Ru(0001) (clean surface), reaction Ru(tmm)(CO)3 → C7H5O3Ru* + H* (by C-H scission; Ru(tmm)(CO)3 = tricarbonyl(trimethylenemethane)ruthenium) at a full inhibitor layer of butanal (bound by butanal → C4H7O* + ½ H2; 3.8 per nm²), less one molecule per cell,, surface cell area 1.57 nm² / optB88-vdW//r2SCAN+rVV10 (remark: not checked against measurements; the inhibitors move aside, over an unknown barrier) / energy change of reaction from isolated reactants to adsorbed products -0.75 eV
amorphous TiO2 film surface with an areal OH density of 4.1/nm², reaction O-H* + Ru(tmm)(CO)3 → O-Ru(CO)3(tmm·H)* (Ru(tmm)(CO)3 = tricarbonyl(trimethylenemethane)ruthenium) at a full inhibitor layer of aniline (bound by aniline + OH* → C6H6N* + H2O; 2.7 per nm²), surface cell area 1.46 nm² / rev-vdW-DF2//r2SCAN+rVV10 (remark: not checked against measurements; one patch of a glass that a learned potential made; other bonds change too) / energy change of reaction from isolated reactants to adsorbed products -1.01 eV